DFT results

low-density amorphous InGaZnO4 (5.24 g/cm³), O atom (bonded to 1 In and 2 Ga; 2.91 Å from the defect) at an O vacancy holding one H (charge +1; as H on metal; the missing O was bonded to 1 In, 1 Ga and 1 Zn; nearest metals Zn at 1.8 Å, In at 2.0 Å, Ga at 2.8 Å, Zn at 3.0 Å and Zn at 3.3 Å) | DFT-r2SCAN (remark: not checked against measurements; a learned potential made the glass; the structure isn't a minimum in HSE06; without the cell's charged background, about 0.2 eV higher per unit of positive charge; with the core hole its sign may differ) | O 1s BE shift (initial state only) vs. mean O BE of the defect-free film: 0.48 eV | initial-state contribution to the O 1s binding energy shift, referenced to the same atom with no defect present: -0.19 eV
amorphous In2O3, O atom (of a hydroxyl; neighbours In at 2.18 Å (which has 5 O), In at 2.19 Å (5 O), In at 2.29 Å (7 O); H at 1.001 Å; 1.0 Å from the defect) at interstitial H (charge +1; as a hydroxyl; nearest metals In at 2.5 Å, In at 2.5 Å, In at 2.7 Å, In at 2.8 Å and In at 2.9 Å) | DFT-r2SCAN (remark: not checked against measurements; a learned potential made the glass; without the cell's charged background, about 0.2 eV higher per unit of positive charge; with the core hole its sign may differ) | O 1s BE shift (initial state only) vs. mean O BE of the defect-free film: 0.74 eV | initial-state contribution to the O 1s binding energy shift, referenced to the same atom with no defect present: 1.27 eV
non-crystalline In-Ga oxide of metal composition In:Ga = 3:1, O atom (bonded to 2 In and 1 Ga; 2.94 Å from the defect) at interstitial H (charge +1; as a hydroxyl; nearest metals In at 2.5 Å, In at 2.7 Å, In at 2.7 Å, In at 2.9 Å and In at 3.2 Å) | DFT-r2SCAN (remark: not checked against measurements; a learned potential made the glass; without the cell's charged background, about 0.2 eV higher per unit of positive charge; with the core hole its sign may differ) | O 1s BE shift (initial state only) vs. mean O BE of the defect-free film: -0.02 eV | initial-state contribution to the O 1s binding energy shift, referenced to the same atom with no defect present: 0.09 eV
amorphous multicomponent oxide with In, Ga and Zn cations in a mole ratio of 1:1:4, O atom (bonded to 1 In and 3 Zn; 3.62 Å from the defect) at interstitial H (charge -1; as a hydroxyl; nearest metals Ga at 2.5 Å, Zn at 2.7 Å, In at 2.8 Å, Ga at 3.4 Å and Zn at 3.6 Å) | DFT-r2SCAN (remark: not checked against measurements; a learned potential made the glass; metals trap two of the electrons, and in HSE06 such forms are almost never as stable as charge +1; includes a lasting rearrangement of the glass; without the cell's charged background, about 0.2 eV higher per unit of positive charge; with the core hole its sign may differ) | O 1s BE shift (initial state only) vs. mean O BE of the defect-free film: -0.07 eV | initial-state contribution to the O 1s binding energy shift, referenced to the same atom with no defect present: 0.23 eV
amorphous In-Ga-Zn oxide (In:Ga:Zn = 2:1:3), O atom (bonded to 1 In and 2 Zn; 3.97 Å from the defect) at interstitial H (charge -1; as H on metal; nearest metals Ga at 1.7 Å, Zn at 2.0 Å, Zn at 2.4 Å, Zn at 2.8 Å and Zn at 3.2 Å) | DFT-r2SCAN (remark: not checked against measurements; a learned potential made the glass; usually not the lowest form at this charge; without the cell's charged background, about 0.2 eV higher per unit of positive charge; with the core hole its sign may differ) | O 1s BE shift (initial state only) vs. mean O BE of the defect-free film: 0.07 eV | initial-state contribution to the O 1s binding energy shift, referenced to the same atom with no defect present: 0.16 eV
amorphous multicomponent oxide with In, Ga and Zn cations in a mole ratio of 5:1:6, O atom (bonded to 4 In; 3.74 Å from the defect) at interstitial H (charge +1; as a hydroxyl; nearest metals In at 2.6 Å, In at 2.6 Å, In at 2.7 Å, In at 2.8 Å and Zn at 3.5 Å) | DFT-r2SCAN (remark: not checked against measurements; a learned potential made the glass; includes a lasting rearrangement of the glass; without the cell's charged background, about 0.2 eV higher per unit of positive charge; with the core hole its sign may differ) | O 1s BE shift (initial state only) vs. mean O BE of the defect-free film: 0.59 eV | initial-state contribution to the O 1s binding energy shift, referenced to the same atom with no defect present: -0.06 eV
amorphous multicomponent oxide with In, Ga and Zn cations in a mole ratio of 1:3:2, O atom (bonded to 1 Ga and 3 Zn; to 1 In, 1 Ga and 2 Zn without the defect; 2.20 Å from the defect) at an O vacancy (charge +2; the missing O was bonded to 1 In, 1 Ga and 1 Zn; nearest metals Zn at 1.7 Å, Ga at 2.0 Å, In at 2.3 Å, Ga at 2.6 Å and Ga at 2.8 Å) | DFT-r2SCAN (remark: not checked against measurements; a learned potential made the glass; without the cell's charged background, about 0.2 eV higher per unit of positive charge; with the core hole its sign may differ) | O 1s BE shift (initial state only) vs. mean O BE of the defect-free film: 0.62 eV | initial-state contribution to the O 1s binding energy shift, referenced to the same atom with no defect present: 0.69 eV
amorphous multicomponent oxide with In, Ga and Zn cations in a mole ratio of 2:1:1, O atom (bonded to 1 In, 1 Ga and 1 Zn; 2.96 Å from the defect) at interstitial H (charge -1; as H on metal; nearest metals Zn at 1.6 Å, In at 1.8 Å, In at 3.2 Å, In at 3.4 Å and Ga at 3.5 Å) | DFT-r2SCAN (remark: not checked against measurements; a learned potential made the glass; usually not the lowest form at this charge; includes a lasting rearrangement of the glass; without the cell's charged background, about 0.2 eV higher per unit of positive charge; with the core hole its sign may differ) | O 1s BE shift (initial state only) vs. mean O BE of the defect-free film: -0.38 eV | initial-state contribution to the O 1s binding energy shift, referenced to the same atom with no defect present: 0.00 eV
amorphous multicomponent oxide with In, Ga and Zn cations in a mole ratio of 2:1:2, O atom (bonded to 1 In and 2 Zn; to 1 In and 3 Zn without the defect; 3.87 Å from the defect) at interstitial H (charge +1; as a hydroxyl; nearest metals Ga at 2.3 Å, Zn at 2.5 Å, In at 2.5 Å, Ga at 2.6 Å and Zn at 2.9 Å) | DFT-r2SCAN (remark: not checked against measurements; a learned potential made the glass; without the cell's charged background, about 0.2 eV higher per unit of positive charge; with the core hole its sign may differ) | O 1s BE shift (initial state only) vs. mean O BE of the defect-free film: -0.41 eV | initial-state contribution to the O 1s binding energy shift, referenced to the same atom with no defect present: 0.10 eV
amorphous multicomponent oxide with In, Ga and Zn cations in a mole ratio of 1:2:1, O atom (bonded to 1 In, 2 Ga and 1 Zn; 2.84 Å from the defect) at interstitial H (charge -1; as H on metal; nearest metals Zn at 1.7 Å, In at 2.0 Å, In at 2.6 Å, Zn at 3.0 Å and Ga at 3.1 Å) | DFT-r2SCAN (remark: not checked against measurements; a learned potential made the glass; usually not the lowest form at this charge; without the cell's charged background, about 0.2 eV higher per unit of positive charge; with the core hole its sign may differ) | O 1s BE shift (initial state only) vs. mean O BE of the defect-free film: -0.17 eV | initial-state contribution to the O 1s binding energy shift, referenced to the same atom with no defect present: -0.07 eV
non-crystalline In-Zn oxide of metal composition In:Zn = 5:1, O atom (bonded to 3 In; 3.35 Å from the defect) at an O vacancy (charge 0; the missing O was bonded to 4 In; nearest metals In at 2.1 Å, In at 2.2 Å, In at 2.6 Å, In at 2.7 Å and Zn at 3.3 Å) | DFT-r2SCAN (remark: not checked against measurements; a learned potential made the glass; the structure isn't a minimum in HSE06; with the core hole its sign may differ) | O 1s BE shift (initial state only) vs. mean O BE of the defect-free film: 0.22 eV | initial-state contribution to the O 1s binding energy shift, referenced to the same atom with no defect present: 0.38 eV
non-crystalline In-Ga oxide of metal composition In:Ga = 1:1, O atom (bonded to 3 In and 1 Ga; 3.61 Å from the defect) at interstitial H (charge +1; as a hydroxyl; nearest metals Ga at 2.4 Å, In at 2.6 Å, In at 2.6 Å, In at 2.9 Å and In at 3.2 Å) | DFT-r2SCAN (remark: not checked against measurements; a learned potential made the glass; without the cell's charged background, about 0.2 eV higher per unit of positive charge; with the core hole its sign may differ) | O 1s BE shift (initial state only) vs. mean O BE of the defect-free film: 0.14 eV | initial-state contribution to the O 1s binding energy shift, referenced to the same atom with no defect present: 0.04 eV